First-principles data

RPBE + defect scattering theory predicts that an interstitial oxygen atom in Ni2Al3 (P-3m1) (remark: not checked against measurements; another form has nearly the same energy) has an orientationally averaged specific residual resistivity (dilute limit) of 16.6 μΩ cm per at.%.